surface reaction Si₂H₆(ads) + F(ads) → SiH₃SiH₂(ads) + HF(ads) on Ir(211) bearing 12.8 preadsorbed F per nm², supercell area of 1.09 nm² | RPBE//rev-vdW-DF2 (remark: the layer rearranges into a higher form than its reference, and a lower one may exist; an adsorbed state may be short-lived; an adsorbate has partly split; an earlier saddle may be higher; the top lies below the separated reactants or products) | reverse reaction barrier with respect to separately adsorbed products: 0.37 eV
W(110), with half a layer of O in threefold hollows (2×1), band of the rock of CH3 bonded to N (mixed with the antisymmetric N-C stretch of CH3 bonded to N; the 3rd highest in wavenumber of 3 such; 2 modes per cell) at the reacting site after the step SiMe3(NMe2) → SiMe3* + NMe2*, 1.1 nm² cell | r2SCAN+rVV10 (remark: such values missed their lab check in r2SCAN+rVV10; the product may have lower forms) | mean harmonic wavenumber weighted by IR intensity: 1098 cm⁻¹
α-cristobalite SiO₂(101) with 4.9 ≡Si-OH per nm² (one OH per surface Si bearing it), etch step (*O)SiF3 + HF(g) + NH3(g) → *OH + NH3(g) + SiF4(g) (HF breaking the last Si-O back bond, with NH3 as the proton's relay; once the site has reacted with 2 HF), 1.63 nm² supercell | ωB97M-V//r2SCAN+rVV10 with a CCSD(T) cluster correction (remark: r2SCAN+rVV10 missed its lab check on barriers; a higher saddle may lie on the way; a lower path may exist) | activation energy from the adsorbed state: 0.87 eV | transition-state energy relative to the separated reactants: -0.72 eV | reverse activation barrier relative to an intermediate: 0.54 eV | highest overall barrier between any state and a later state, with the desorption step counted: 1.50 eV
wurtzite ZnO (space group P63mc), Co on Zn's site, neutral, 3 unpaired electrons, 1e20 defects/cm³, averaged over directions | r2SCAN + T-matrix and Boltzmann transport (remark: this method missed its lab check; leaves out scattering by the defect's spin or reorientation; the change in the bonds probably reaches beyond the atoms calculated) | κph at room temperature for a 20 nm phonon-boundary scattering length: 11.0 W/(m·K) | κph at room temperature for a 100 nm phonon-boundary scattering length: 22.0 W/(m·K) | κph at room temperature for a 1000 nm phonon-boundary scattering length: 36.3 W/(m·K)
hydroxylated monoclinic ZrO₂ (1̄11) facet with 4.5 μ-OH groups per nm², surface Zr atom (bonded to 6 O, and to N of the adsorbate; 1.5 Å below the adsorbate-free surface's top heavy atom) beside intact adsorbed SiH(NMe2)3, θ = 0.75 nm⁻² | r2SCAN ΔSCF on r2SCAN+rVV10 geometries (remark: its lab check passed, but had no case like this; its calibration, in a metal, may not carry over; a bond of the surface opens; less sure for a transition metal in a compound) | Zr 3d5/2 BE (vs. E_vac of the adsorbate-free surface, one-point calibration to experiment): 185.92 eV
monoclinic HfO₂ (space group P2₁/c), (N_{O} + S_{O}) complex, minimum-energy configuration at every charge state | r²SCAN (remark: its two charges lie on unlike sites or axes; not checked against measurements) | (-/+) charge transition level above the VBM: 2.11 eV | linear pressure coefficient of ε(+1/-1) − E_VBM: -1 meV/GPa | pressure coefficient of the energy separation from the (+1/-1) level up to the CBM: 6 meV/GPa
β-Ga₂O₃, clean (010) surface, ordered monolayer of the sulfonic acid C10H5F17O3S (R-SO3H → RSO3* + H*, R = 1H,1H,2H,2H-perfluorodecyl, H* on a surface anion), 2.91 × 10¹⁴ molecules/cm², 2 per cell | r2SCAN+rVV10 on rev-vdW-DF2 geometries (remark: this kind of calculation missed its lab check; such changes were mostly too negative) | WF shift vs. uncoated substrate (flat-band vacuum-level step): 0.73 eV
amorphous In-Ga-Zn oxide (In:Ga:Zn = 4:1:1), O atom (bonded to 1 In and 2 Zn; 3.69 Å from the defect) at an O vacancy with one H 3.2 Å away (charge -1; as H on metal; the missing O was bonded to 2 In, 1 Ga and 1 Zn; the metals nearest to the vacant site are Ga at 1.5 Å, In at 1.9 Å, In at 2.1 Å, Ga at 3.7 Å and In at 3.8 Å) | r²SCAN (remark: such values missed their lab check; a learned potential made the glass; it may ionize in a larger cell; metals trap two of the electrons, and in HSE06 such forms are almost never as stable as charge +1; includes a lasting rearrangement of the glass) | ¹⁷O quadrupole coupling C_Q (eQV_zz/h): 4.69 MHz | ηQ: 0.18
a-InGaZnO₄ surface at a coverage of 6.9 OH/nm², band of the symmetric Si-O stretch of O bonded to C and Si (mixed with the O-C stretch of CH2 bonded to C and O; Ga-O stretch of O bonded to Ga and Si; one mode per cell) at the reacting site after the step O-H* + Si(OEt)4 → O-Si(OEt)3* + EtOH, 1.2 nm² surface cell | GGA-PBEsol (remark: not checked against measurements; one small patch, and a learned potential made the glass; the product may have lower forms; rough, from few k-points) | IR intensity per cell summed over both in-plane directions: 55 km/mol
C dangling bond (backed by three Si, a C adatom over a second-layer C) with added H near the interface of nitrided SiO2 on the polar faces of 4H-SiC, 0.4 Å from interface 1 on the nitrided amorphous SiO₂ side, Si face (0001) of 4H-SiC | HISS (remark: one site in one model; shallow levels aren't counted; a lower structure may be missing; the defect moves or rebonds away from this site; a nearby site is lower; a lower state of another sort isn't counted) | equilibrium charge state for EF = E_VBM of 4H-SiC: 2 e | stable charge q for a Fermi energy at the 4H-SiC conduction-band edge: 0.00 e
amorphous oxide with a metal composition of In:Ga:Zn = 1:1:4, O atom (bonded to 2 In and 2 Zn; 3.31 Å from the defect) at an O vacancy (charge 0; the missing O was bonded to 1 In and 2 Zn; nearest metals Zn at 1.6 Å, Zn at 1.7 Å, In at 1.8 Å, Zn at 2.8 Å and In at 3.0 Å) | r²SCAN (remark: such values missed their lab check; a learned potential made the glass) | ¹⁷O quadrupole coupling C_Q (eQV_zz/h): -1.83 MHz | ηQ: 0.49
amorphous oxide with a metal composition of In:Ga:Zn = 10:1:1, Ga atom (with a share of the trapped electrons; neighbours O at 1.87, 1.88 and 1.89 Å; nearest metal In at 2.76 Å; 1.61 Å from the defect) at an O vacancy with one H 2.5 Å away (charge -1; as H on metal; the missing O was bonded to 2 In and 1 Ga; the metals nearest to the vacant site are In at 1.4 Å, Ga at 1.6 Å, In at 2.2 Å, In at 3.2 Å and In at 3.5 Å) | r2SCAN ΔSCF (remark: not checked against measurements; a learned potential made the glass; metals trap two of the electrons, and in HSE06 such forms are almost never as stable as charge +1; without the cell's charged background, about 0.2 eV higher per unit of positive charge) | XPS chemical shift ΔEb of the Ga 2p level relative to its mean in the defect-free film: 0.05 eV
HF₂⁻-induced splitting of the Si–Si linkage in SiH₂F-SiH₃ (a molecular model of silicon) in water with NH₄⁺ present, microsolvated by 3 additional H2O, c(preassociated etchant) = 1 mol/L, associative path | PBE0-D3(BJ)/SMD//B3LYP-D4 (remark: this method missed its lab check) | Gibbs free energy of the product complex relative to the separated reactants at 25 °C: -97.5 kJ/mol
Mo₃Al (space group Pm3̄n), V_Al–P complex, P in 12-fold Mo coordination | RPBE on rescaled r2SCAN geometries (remark: not checked against measurements) | binding energy of interstitial phosphorus to the vacancy excluding ZPE (positive for attraction): 7.33 eV | vacancy trap binding energy for the phosphorus interstitial (attraction positive, r2SCAN ZPVE included): 7.36 eV
originally adsorbate-free Si(100) with buckled dimer rows in p(2×2) order, with 5.1 I nm⁻² added by adsorption, 1.18 nm² supercell | HSE06//r2SCAN+rVV10 (remark: r2SCAN+rVV10 missed its lab check on level shifts) | highest occupied energy level in the top half of the slab with respect to vacuum: -5.79 eV | E_LUMO − E_vac for the upper half of the slab: -4.41 eV
hydroxylated anatase TiO2(001), with 4.7 terminal OH per nm², Ti atom (in Br2Ti; bonded to 2 Br, and to 2 O of the surface) of the adsorbed product of the step O-H* + O-TiBr3* → (O)2TiBr2* + HBr (earlier: TiBr4 binds at O-H and loses Br as HBr), coverage 0.78 per nm² | HSE06 ΔSCF on r2SCAN+rVV10 geometries (remark: its lab check passed, but had no case like this; the real surface's full reconstruction is left out; its calibration, in a metal, may not carry over; the product may have lower forms; less sure for a transition metal in a compound) | Ti 2p3/2 BE (vs. E_vac of the adsorbate-free surface, one-point calibration to experiment): 462.98 eV
ZrSSe/PtSe₂ heterobilayer, ZrSSe top layer (S-Zr-Se from below) offset by 1/6 of the cell's long diagonal from AbC CbA stacking, bottom-up stacking notation with anions in capitals, lattice-matched by strain, the AbC AcB registry lies at 1/3 | r2SCAN+rVV10 (remark: not checked against measurements) | E − E(AbC AcB): 36.38 meV per unit cell | van der Waals gap (distance between facing atomic planes): 3.413 Å | Δφ (electrostatic potential in vacuum, above minus below): -132.2 mV
aqueous conversion of [Bi(C2H5O7P2)(H2O)4] (capped trigonal prismatic, singlet, ligand bound by 1 alcohol O and 2 phosphoryl O, protonated at phosphoryl O ×2) to [Bi(C2H5O7P2)(H2O)5] (square antiprismatic, singlet, ligand bound by 3 phosphoryl O, protonated at alcohol O and phosphoryl O), balanced by liquid water; ligand, in any protonation state: 1-hydroxyethane-1,1-diphosphonate | ωB97M-V/SMD//B3LYP-D4 with 12 explicit outer waters and a learned potential's vibrations (remark: not checked against measurements; unsure by about 10 kJ/mol) | change in standard Gibbs free energy at 25 °C: 3.0 kJ/mol
Ru(0001)-(1×1)-H with H in all fcc hollows, N atom (in C10H31N5Ta, which has no bond to the surface; bonded to 2 C and Ta; N-C 1.44 to 1.45 Å, N-Ta 2.02 Å) of reacted Ta(NMe2)5 (turned into C10H31N5Ta (with H from the slab, with no bond to the surface)), θ = 0.99 nm⁻² | RPBE ΔSCF on r2SCAN+rVV10 geometries (remark: not checked against measurements; other products may be lower; the hole is probably overscreened in this small cell; a charge-transfer final state, so the main line may lie higher) | core-level N 1s binding-energy shift (relative to N bonded to 2 C and Ta in gaseous Ta(NMe2)5, a mean over 5 such atoms, after adding the adsorbate-free surface's work function): 1.37 eV
amorphous oxide with a metal composition of In:Ga:Zn = 2:1:3, O atom (bonded to 1 In and 3 Zn; to 4 Zn without the defect; 2.13 Å from the defect) at interstitial H (charge -1; as H on metal; nearest metals Zn at 1.5 Å, Zn at 1.8 Å, Zn at 1.9 Å, Zn at 2.9 Å and Zn at 3.4 Å) | HSE06 on r2SCAN geometries (remark: such values missed their lab check; a learned potential made the glass; usually not the lowest form at this charge; includes a lasting rearrangement of the glass) | ¹⁷O quadrupole coupling C_Q (eQV_zz/h): 2.51 MHz
In₂O₃ with an amorphous structure, O atom (bonded to 4 In at 2.13 to 2.19 Å), quenched structure 7, no defects | HSE06 on r2SCAN geometries (remark: such values missed their lab check; a learned potential made the glass) | ¹⁷O quadrupole coupling C_Q (eQV_zz/h): -2.60 MHz
AuAl (space group P21/m), rearranged defect that replaces one Au with N, cell with β = 92° | PBEsol + defect scattering theory (remark: not checked against measurements; less reliable, as a host atom has left its site) | Tr(Δρ0)/(3c) (c → 0): 25.3 μΩ cm per at.%
Pca2₁ Hf₀.₅Zr₀.₅O₂ with 3.12% Zn on cation sites, compensated by vacancies on 1.56% of O sites, in-plane lattice fixed to the polar phase's (111) plane at 0% biaxial strain, most stable orientation of this phase, one Zr₁₆Hf₁₅ZnO₆₃ special quasirandom structure | r2SCAN+rVV10 | ECN of O: 3.4 | d_mean(O), bond length: 2.134 Å
reactant complex for gas-phase abstraction from TaCl₅ by GeH₃ to give TaCl₄ and GeH₃Cl, calculated as a doublet | ωB97X-D3(BJ) | Ta–Cl separation for the bond that undergoes scission in the reaction: 2.34 Å | Ta-Cl MBO (bond broken on reaction): 1.07 | germanium–chlorine distance for the bond that the reaction forms: 3.13 Å | Mayer bond order of the Ge–Cl bond formed in the reaction: 0.07